With r²SCAN on HSE06 geometries, we obtain for a niobium-for-silicon substitution in low quartz (SiO2) (charge -1, spin 1, about C2 symmetry, nucleus: O with 1 Si at 1.58 Å and 1 Nb at 2.02 Å, 2.02 Å from the atom with the most spin, mean of 2 alike) (remark: in a test radical the isotropic part was over 25% off the all-electron value) an isotropic ¹⁷O HFCC of -2.73 MHz and a ¹⁷O dipolar hyperfine coupling T (A∥ = a_iso + 2T) of 3.01 MHz. Calculations on Ge on Si's site next to Zn on Si's site in diamond cubic Si (Fd-3m) (charge 0, spin 1, about Cs symmetry, nucleus: Si with 4 Si at 2.36 Å, 3.83 Å from the atom with the most spin, mean of 2 alike) with r²SCAN on HSE06 geometries (remark: the ground state is unsure; the isotropic part lacks core polarization) yield an A_iso(²⁹Si) of -7.80 MHz and an anisotropic ²⁹Si hyperfine constant b (A∥ = a + 2b) of -2.31 MHz. Calculations on a vacant oxygen site next to a vacant silicon site in sinoite (Si2N2O) (charge -2, atom: Si with 3 N at 1.65 to 1.66 Å, 2.0 Å from the defect) with r2SCAN meta-GGA (remark: the vacancy's electrons may be shared out unevenly) yield a net Bader charge on Si in the ground state of 2.95 e. Calculations on gaseous TaCl2(NH2)⁻ (doublet, anion of: amidodichlorotantalum) with ωB97X-D3(BJ) (remark: a ground state's spin is unsure) yield a zero-point vibrational energy of 0.712 eV, an ω_min (harmonic) of 79 1/cm and a maximum harmonic wavenumber ν̃_max of 3579 1/cm. Calculations on the gas-phase reaction SnF4 → SnF3 + F with a collision-limit estimate on ωB97M-V//PBE0-D3(BJ) (remark: not checked against measurements) yield a log10 of an upper bound on the high-pressure rate constant in s⁻¹ at 200 °C of -31.0, a log10 of an upper bound on the high-pressure rate constant in s⁻¹ at 300 °C of -22.5 and a log10 of an upper bound on the high-pressure rate constant in s⁻¹ at 400 °C of -16.5. With r²SCAN+rVV10, we obtain for tetragonal P42/nmc ZrO2 with In substituting 6.25% of the cation sites and charge-compensating vacancies on 1.56% of the O sites (zero stress, one Zr30In2O63 special quasirandom structure (SQS)) (remark: not checked against measurements) a mean electronic dielectric constant of 5.06. Calculations on an O atom (bonded to 4 Zn; 2.96 Å from the defect) at interstitial H (charge +1; as a hydroxyl; nearest metals Zn at 2.5 Å, Zn at 2.5 Å, Zn at 2.6 Å, Zn at 2.7 Å and Ga at 3.2 Å) in a-InGaZnO (In:Ga:Zn = 1:1:4) with LAK on r²SCAN geometries (remark: such values missed their lab check; a learned potential made the glass; the sign means little, as η is near 1) yield an oxygen-17 quadrupolar coupling C_Q of -3.05 MHz. Calculations on (Sc, H) co-doped anatase TiO2 (1 Sc_Ti + 1 H_i in 16 f.u.) (lowest arrangement found, stress-free, space group Pm, the ideal anatase cell's axes a ≤ b, single domain at 0 K and fixed strain) with DFT-LDA (remark: the same calculation in r2SCAN+rVV10 missed its lab check) yield a mean static relative permittivity of 42.2, an εs along a of 53.9, a static dielectric constant along b of 47.7 and a zero-frequency relative permittivity for E ∥ c of 25.1. With r²SCAN+rVV10, we obtain for La-doped monoclinic Hf0.5Zr0.5O2 (P21/c) with 6.25% of cation sites doped, charge-compensating O vacancies on 1.56% of O sites and uncompensated O vacancies on a further 3.12% (zero stress, one Hf15Zr15La2O61 special quasirandom structure (SQS)) (remark: not checked against measurements) a direction-averaged clamped-strain static permittivity of 19.8, a mean electronic dielectric constant of 5.31, a lowest eigenvalue of the clamped static dielectric tensor of 16.4, a middle eigenvalue of the static dielectric tensor at fixed strain of 20.4 and a maximum principal value of the clamped static dielectric tensor (constant strain) of 22.5. Calculations on the gas-phase dissociation LaBr⁻ → La⁻ + Br with ωB97M-V//ωB97X-D3(BJ) (remark: not checked against measurements; includes a large, rough spin-orbit shift; an atom's spin-orbit lowering may be too small) yield a dissociation energy (T = 0 K) of 5.10 eV. Calculations on the Ge-H cleavage reaction between the OH⁻ anion and SiGe in aqueous media (cluster model: GeH2(SiH3)-H) (reactants plus 3 explicit H2O, etchant conc. 1 M, direct non-adduct route) with ωB97M-V/C-PCM//B3LYP-D4 (remark: this method missed its lab check; no saddle was found, so a constrained structure stands in for it) yield a G_rel of the first TS (Ge-O forming, Ge-H breaking) at 25 °C, referenced to the free reactants of 121.9 kJ/mol. With LAK + Boltzmann transport with a constant relaxation time, we obtain for YPd (Cmcm) (r2SCAN-relaxed structure, a < c < b) (remark: the same calculation in r2SCAN missed its lab check on Hall coefficients for a constant mean free path; the mean Hall coefficient's sign depends on the scattering that is assumed; so anisotropic that a polycrystal's value can lie far from the mean) an ordinary low-field Hall coefficient RH for B ∥ a at 295 K (negative for electrons) of -0.641 ×10⁻¹⁰ m³/C, a low-field ordinary Hall constant at 295 K for a field applied along the b direction (positive if hole-like) of 0.159 ×10⁻¹⁰ m³/C, an ordinary Hall coefficient R0 in the low-field limit (T = 295 K, H ∥ c, negative for electrons) of -0.504 ×10⁻¹⁰ m³/C and an orientationally averaged weak-field ordinary Hall coefficient at 295 K of -0.329 ×10⁻¹⁰ m³/C. With r²SCAN + SOC + Boltzmann transport, we obtain for L10 PdZn (P4/mmm) (remark: the same calculation in r2SCAN missed its lab check) an electrical resistivity due to phonon scattering at 373 K, current along a of 6.38 uOhm cm, an electrical resistivity due to phonon scattering at 373 K, current along c of 3.40 uOhm cm and a ρph,avg at 373 K (average over directions) of 4.94 uOhm cm. With RPBE//r²SCAN+rVV10, we obtain for the reaction Mo(CO)6 → Mo(CO)5* + CO on TiN(111) capped by 1 ML O in the next-layer N positions, with one in three O bearing H (cell footprint 0.93 nm²) (remark: r2SCAN+rVV10 missed its lab check on barriers; the saddle may be that of another motion) an energy barrier with respect to the adsorbed state of 1.72 eV and an energy of the transition state with respect to the separated reactants of 1.74 eV. Calculations on the gas-phase addition reaction of MoO2Cl2 with BH3 giving MoH(O)(BH2O)Cl2 with PW6B95-D3(BJ)//ωB97X-D3(BJ) (remark: not checked against measurements) yield an enthalpy of the singlet transition state for step 2 of 2 relative to the separated reactants at 298 K of -59.1 kJ/mol. With PBEsol on r²SCAN+rVV10 geometries, we obtain for a shorted capacitor of polar (Pca21) Hf0.5Zr0.5O2 (001) between W(110) electrodes (8 cation planes thick, ordered alloy, bcc W strained to fit the film, abrupt single-domain model, polarization counted from cubic fluorite, with Ti in place of all the outermost cations at its top interface) (remark: not checked against measurements) an average electron barrier of the two contacts, poled up minus poled down of -0.05 eV and a Eup − E_down per unit area of -0.54 J/m^2. Calculations on gaseous TiCl2(OtBu) (name: (tert-butoxo)dichlorotitanium) with ωB97X-D3(BJ) yield a center–ligand internuclear distance R(Ti–Cl) of 2.227 Å, a Ti-O internuclear distance of 1.742 Å, a Cl–Ti–Cl interatomic angle of 123 ° and a θ(Cl–Ti–O) of 118 °. Calculations on the first transition state in the aqueous cleavage of the Mo-O bond of MoO2(OH)-OMoO2OH (a cluster model of MoO3) by H3PO4 (3 further explicit waters, etchant at 1 mol/L, a path on which the metal first binds the new group; at this point: Mo-O forms) with ωB97M-V/SMD//B3LYP-D4 yield a Mo–O(leaving group) Wiberg bond index of 0.79, a q_IAO(central Mo) of 1.93 e, an IAO charge on the leaving O of -0.82 e and a WBI(Mo–O, forming) of 0.04. Calculations on an In atom (bonded to 5 O; 3.74 Å from the defect) at interstitial H (charge -1; as H on metal; nearest metals Ga at 1.6 Å, In at 2.5 Å, Ga at 3.0 Å, Ga at 3.2 Å and Ga at 3.5 Å) in amorphous indium-gallium oxide (1:5 In:Ga) with HSE06 on r²SCAN geometries (remark: such values missed their lab check, which had only other elements; a learned potential made the glass; usually not the lowest form at this charge) yield a ¹¹⁵In quadrupolar coupling constant C_Q of 373 MHz. With PBE0-D3(BJ)//ωB97X-D3(BJ), we obtain for gaseous IrOCl2⁻ (triplet, anion of: dichlorooxoiridium) (remark: the singlet is spin-contaminated, so the true gap is probably about twice this) a singlet energy relative to the triplet (without ZPE) of 0.22 eV. Calculations on an O atom (bonded to 3 In; 3.50 Å from the defect) at an O vacancy (charge 0; the missing O was bonded to 2 In and 1 Ga; nearest metals In at 1.6 Å, In at 1.8 Å, Ga at 2.8 Å, In at 3.2 Å and In at 3.9 Å) in a-InGaZnO (In:Ga:Zn = 4:1:1) with LAK on r²SCAN geometries (remark: such values missed their lab check; a learned potential made the glass; includes a lasting rearrangement of the glass) yield an oxygen-17 quadrupolar coupling C_Q of 5.22 MHz. With HSE06 on r²SCAN geometries, we obtain for an O atom (bonded to 1 In and 3 Zn; 3.12 Å from the defect) (the higher in coupling of 2 such) at interstitial H (charge -1; as H on metal; nearest metals Zn at 1.6 Å, In at 2.1 Å, Ga at 2.7 Å, Zn at 2.8 Å and In at 3.2 Å) in a-InGaZnO (In:Ga:Zn = 2:1:1) (remark: such values missed their lab check; a learned potential made the glass; usually not the lowest form at this charge) an oxygen-17 quadrupolar coupling C_Q of 2.10 MHz. With transition-state theory on ωB97M(2)//PBE0-D3(BJ), we obtain for the gas-phase reaction HfCp(OtBu)3 → HfCp(OH)(OtBu)2 + Me2C=CH2 (remark: not checked against measurements) a decadic logarithm of k∞ in s⁻¹ at a temperature of 200 °C of -15.1, a decadic logarithm of k∞ in s⁻¹ at a temperature of 300 °C of -10.2 and a decadic logarithm of k∞ in s⁻¹ at a temperature of 400 °C of -6.8. With a mean-field microkinetic model on optB88-vdW//rev-vdW-DF2 (worse than guessing on published processes), we obtain for RhAl deposition on RhAl(110) (Al/Rh termination) by two-step thermal ALD with Rh(CH2CHCH2)(CO)2 dosed before AlH3(N(CH3)3) (doses: 10 Pa for 2 s then 100 Pa for 10 s, with 5 s purges) (remark: this model missed its lab check; the model has no sink for the precursor's carbon, so any that stays limits growth; the cycles deposit an excess of the co-reactant's metal, off the film's composition, with solid C favoured; the co-reactant alone keeps depositing its own metal) a net Al gain per ALD cycle at a substrate temperature of 100 °C of 120 atoms/nm² and a net Rh gain per ALD cycle at a substrate temperature of 100 °C of 3.7 atoms/nm².